Simulation summary

## PdRhLaSi₂ (I4̄m2), neutral Rh_Si, 25-atom cell
r2SCAN+SOC results
electronic DOS in a window of about ±0.4 eV centered on the Fermi energy: 0.633 states/eV per atom

## (1 0 0) Sn₂AgMgSr surface (I4̄m2), 13.8 Å film
r2SCAN+D3(BJ) results
electronic DOS in a window of about ±0.2 eV centered on the Fermi energy: 0.248 states/eV per atom

## TiNb₃C₂Ge₂ (P3m1)
GGA-PBEsol results
elastic constant C33: 278.8 GPa
elastic constant C44: 157.9 GPa
Poisson's ratio (Hill): 0.298
speed of sound (longitudinal, polycrystalline): 6.497 km/s
vt (polycrystal): 3.485 km/s
elastic Debye temperature θD: 483.2 K

## SnCd₂SiP₄ (Ama2)
r²SCAN results
crystallographic density Dx: 4.393 g cm⁻³
average nearest-neighbor distance ⟨dNN⟩: 2.345 Å
unit-cell parameter a: 8.201 Å
unit-cell edge length b: 8.197 Å
cell length c: 11.15 Å
average bond length from Cd to its 4 closest atoms: 2.559 Å

## InPt₆Cr (P4/mmm), neutral Cᵢ, 32-atom cell
TM results
remark: doubtful
total spin moment per cell: 10.4 Bohr magnetons

## (0 1 0) Co₅MoTi₆ surface (Cmmm), 12.5 Å film
HSE results
computed band gap Eg: 0.00 eV

## GaB2P2Sb (P3m1), (11-20) surface, 3.6 Å film
HSEsol results
electron affinity: 3.86 eV

## Mg₃SbAs₅ (Cc)
GGA-PBEsol results
energy relative to the composition-weighted average of MgSb₂ and MgAs₂ in their Cmce forms: 13.13 meV atom⁻¹

## Ga₇InTe₃Se₅ (P3m1), neutral Te_Se (site 1 of 5), 48-atom cell
rev-vdW-DF2 results
computed E_LUMO − E_HOMO: 0.120 eV

## YSc4AlN6 (C2/m), neutral Sc vacancy (site 2 of 2), 36-atom cell, from the pure elements
GGA-PBEsol results
remark: doubtful
defect formation energy: 9.29 eV

## Sn₂Au₉Ba₃ (C2/m)
r²SCAN results
electronic DOS in a window of about ±0.4 eV centered on the Fermi energy: 0.321 states/eV per atom

## Co2PdNi2 (R-3m), (10-11) surface, 8.8 Å film
TM results
total magnetic moment per atom: 1.07 μB/atom